First-principles data

formula	symmetry	system	functional	remark	result
HfPdAu2	Pmmn	(001) surface, 10.0 Å film	MS0	-	work function 4.65 eV
trigonal C₂N₃V₂W₃	P3m1, no. 156	boron atom occupying a nitrogen lattice site (B_N) (next to 6 W), 1 in 12	r²SCAN	-	density of states within about 0.4 eV of the Fermi level 0.190 states/eV per atom
triclinic GeS₄Se₄SiSn₂	P1̄, no. 2	-	SevenNet-l3i5 (machine-learned potential)	doubtful: it includes the strain energy of another functional's geometry	energy of mixing from SnGeS2Se2 and SnSiS2Se2 in the C2/m structure 1.417 meV/atom
monoclinic IrPdSr₄	C2/c, no. 15	-	GGA-PBEsol	-	lowest optical phonon at the zone centre (negative if imaginary) 15.79 cm⁻¹
CrNa₃O₄	-	(100)-oriented film, about 10 Å thick (on the ordered crystal's own axes)	GGA-PBEsol	-	magnetic moment 0.12 μB per atom
orthorhombic perovskite strontium stannate(001) slab	Pnma, no. 62	8.6 Å film	rigid-ion Morse (force field)	-	surface energy 1.70 J/m²
cubic Au₂HoIn	Fm3̄m, no. 225	-	HSEsol	-	density of states within about 0.2 eV of the Fermi level 1.276 states/eV per atom; spin polarisation near the Fermi level -69.11 %; largest spin moment on one atom 3.355 μB
MnAu2Ga	Pmmm	neutral Au vacancy (site 2 of 2), 32-atom cell	GGA-PBEsol	-	density of states within about 0.4 eV of the Fermi level 0.479 states/eV per atom; net spin moment of the cell 0.032 μB; largest spin moment on one atom 3.817 μB